Compound & Space group & Functional & Remark & Excess enthalpy over a mechanical mixture of R3c NaNbO$_3$ and R3c NaTaO$_3$ [meV per atom] \\
\hline
NbTaNa$_2$O$_6$ & R3 & BLYP & doubtful: it includes the strain energy of another functional's geometry & 2.866 \\